crystal  case  method  remark  result
OSG (SiCOH) with one methyl group per Si atom (modeled as Si22C22O33H66)  one Ar atom  rev-vdW-DF2 on r2SCAN+rVV10 geometries  not checked against measurements; the glass is a bond-switching model  E(host + gas) − E(host) − E(free gas) at the most stable site (median of 5 cells) -0.16 eV
amorphous SiO2  one triplet O2 molecule  r2SCAN+rVV10  a learned potential made the glass; the search can miss sites where the gas takes an electron or reacts  E(host + gas) − E(host) − E(free gas) at the most stable site (median of 5 cells) -0.30 eV; median solution energy over 5 cells with zero-point correction (most favourable site in each, relative to the free gas, negative if bound) -0.28 eV
a-SiC:H with 42 at.% H (modeled as Si40C44H60)  one NH3 molecule  rev-vdW-DF2 on r2SCAN+rVV10 geometries  not checked against measurements; the glass is a bond-switching model  E(host + gas) − E(host) − E(free gas) at the most stable site (median of 5 cells) -0.22 eV
amorphous phase of Ta2O5  one N2 molecule  r2SCAN on r2SCAN+rVV10 geometries  not checked against measurements; a learned potential made the glass  E(host + gas) − E(host) − E(free gas) at the most stable site (median of 5 cells) 0.47 eV
organosilica glass (SiCOH) with Si:CH3 = 3:2 (model composition Si27C18O45H54)  one HF molecule  PBE0-D3(BJ) on r2SCAN+rVV10 geometries  not checked against measurements; the glass is a bond-switching model  E(host + gas) − E(host) − E(free gas) at the most stable site (median of 5 cells) -0.49 eV
FSG dielectric (SiOF) with [F] = 7 at.% (Si36F8O68)  one Cl2 molecule  r2SCAN+rVV10  not checked against measurements; the glass is a bond-switching model  E(host + gas) − E(host) − E(free gas) at the most stable site (median of 5 cells) -0.50 eV; median solution energy over 5 cells with zero-point correction (most favourable site in each, relative to the free gas, negative if bound) -0.48 eV
non-crystalline SiCN hydrogenated to 21 at.% H (cell formula Si46N32C26H28)  one NO molecule  r2SCAN+rVV10  not checked against measurements; the glass is a bond-switching model; the search can miss sites where the gas takes an electron or reacts; for the intact gas, which may also react with the glass; in some cells the gas is partly an ion, which semilocal DFT favours, or another electronic state may be lower  E(host + gas) − E(host) − E(free gas) at the most stable site (median of 5 cells) -0.39 eV; median solution energy over 5 cells with zero-point correction (most favourable site in each, relative to the free gas, negative if bound) -0.36 eV
amorphous ZrO2  one Ne atom  r2SCAN+rVV10  not checked against measurements; a learned potential made the glass  E(host + gas) − E(host) − E(free gas) at the most stable site (median of 5 cells) 0.29 eV; median solution energy over 5 cells with zero-point correction (most favourable site in each, relative to the free gas, negative if bound) 0.32 eV
non-crystalline SiCN hydrogenated to 39 at.% H (cell formula Si36N22C28H54)  one H2O molecule  rev-vdW-DF2 on r2SCAN+rVV10 geometries  not checked against measurements; the glass is a bond-switching model; for the intact gas, which may also react with the glass  E(host + gas) − E(host) − E(free gas) at the most stable site (median of 5 cells) -0.54 eV
B- and P-doped silica glass with B:P:Si = 3:2:14 (simulated as Si28B6P4O75)  one triplet O2 molecule  r2SCAN on r2SCAN+rVV10 geometries  not checked against measurements; the glass is a bond-switching model; the search can miss sites where the gas takes an electron or reacts  E(host + gas) − E(host) − E(free gas) at the most stable site (median of 5 cells) -0.08 eV
amorphous phase of GeS2  one Ar atom  rev-vdW-DF2 on r2SCAN+rVV10 geometries  not checked against measurements; a learned potential made the glass  E(host + gas) − E(host) − E(free gas) at the most stable site (median of 5 cells) -0.17 eV
CH2-bridged OSG (SiCOH) with CH2 at 25% of the bridging sites (modeled as Si32C16O48H32)  one Xe atom  r2SCAN on r2SCAN+rVV10 geometries  not checked against measurements; the glass is a bond-switching model  E(host + gas) − E(host) − E(free gas) at the most stable site (median of 5 cells) -0.10 eV
amorphous H12Si108 (a-Si:H, 10 at.% H)  one HCl molecule  rev-vdW-DF2 on r2SCAN+rVV10 geometries  not checked against measurements; a learned potential made the glass; for the intact gas, which may also react with the glass  E(host + gas) − E(host) − E(free gas) at the most stable site (median of 5 cells) -0.17 eV
amorphous Si44N62H26 (a model of SiN:H at 20 at.% H concentration)  one NO molecule  rev-vdW-DF2 on r2SCAN+rVV10 geometries  not checked against measurements; the glass is a bond-switching model; the search can miss sites where the gas takes an electron or reacts; in some cells a lower site may be missing  E(host + gas) − E(host) − E(free gas) at the most stable site (median of 5 cells) -0.09 eV
a-SiO2 (1 OH per 6 Si, Si36O75H6 supercell)  one Ar atom  PBE0-D3(BJ) on r2SCAN+rVV10 geometries  not checked against measurements; the glass is a bond-switching model  E(host + gas) − E(host) − E(free gas) at the most stable site (median of 5 cells) -0.23 eV
amorphous phase of Si4O5N2  one H2O molecule  r2SCAN+rVV10  not checked against measurements; a learned potential made the glass; for the intact gas, which may also react with the glass  E(host + gas) − E(host) − E(free gas) at the most stable site (median of 5 cells) -0.70 eV; median solution energy over 5 cells with zero-point correction (most favourable site in each, relative to the free gas, negative if bound) -0.60 eV
a-C:H with 36 at.% H (modeled as C96H54)  one HF molecule  PBE0-D3(BJ) on r2SCAN+rVV10 geometries  not checked against measurements; the glass is a bond-switching model  E(host + gas) − E(host) − E(free gas) at the most stable site (median of 5 cells) -0.47 eV
amorphous SiOCN network in which 11% of the atoms are hydrogen (simulation cell Si40O40N18C10H14)  one Cl2 molecule  r2SCAN on r2SCAN+rVV10 geometries  not checked against measurements; the glass is a bond-switching model; for the intact gas, which may also react with the glass  E(host + gas) − E(host) − E(free gas) at the most stable site (median of 5 cells) -0.29 eV
amorphous phase of Si2N2O  one H2O molecule  r2SCAN+rVV10  not checked against measurements; a learned potential made the glass; for the intact gas, which may also react with the glass  E(host + gas) − E(host) − E(free gas) at the most stable site (median of 5 cells) -0.70 eV; median solution energy over 5 cells with zero-point correction (most favourable site in each, relative to the free gas, negative if bound) -0.58 eV
amorphous carbon-doped silicon oxide (SiCOH) with a methyl/Si molar ratio of one third (represented by Si30C10O55H30)  one CO molecule  r2SCAN+rVV10  not checked against measurements; the glass is a bond-switching model; in some cells a lower site may be missing  E(host + gas) − E(host) − E(free gas) at the most stable site (median of 5 cells) -0.26 eV; median solution energy over 5 cells with zero-point correction (most favourable site in each, relative to the free gas, negative if bound) -0.24 eV
amorphous sp²-bonded BN  one He atom  r2SCAN+rVV10  not checked against measurements; the glass is a bond-switching model  E(host + gas) − E(host) − E(free gas) at the most stable site (median of 5 cells) -0.05 eV; median solution energy over 5 cells with zero-point correction (most favourable site in each, relative to the free gas, negative if bound) -0.03 eV
amorphous silicon oxycarbide with 9% C and no H (modelled as Si42C10O64)  one Ar atom  r2SCAN+rVV10  not checked against measurements; the glass is a bond-switching model  E(host + gas) − E(host) − E(free gas) at the most stable site (median of 5 cells) -0.27 eV; median solution energy over 5 cells with zero-point correction (most favourable site in each, relative to the free gas, negative if bound) -0.26 eV
Si32P4O74 model of phosphosilicate glass with one phosphorus atom per eight silicon atoms  one NO molecule  r2SCAN+rVV10  not checked against measurements; the glass is a bond-switching model; the search can miss sites where the gas takes an electron or reacts  E(host + gas) − E(host) − E(free gas) at the most stable site (median of 5 cells) -0.35 eV; median solution energy over 5 cells with zero-point correction (most favourable site in each, relative to the free gas, negative if bound) -0.32 eV
amorphous phase of Al2O3  one Ar atom  rev-vdW-DF2 on r2SCAN+rVV10 geometries  not checked against measurements; a learned potential made the glass; in some cells counted from a lower form of the glass  E(host + gas) − E(host) − E(free gas) at the most stable site (median of 5 cells) 1.19 eV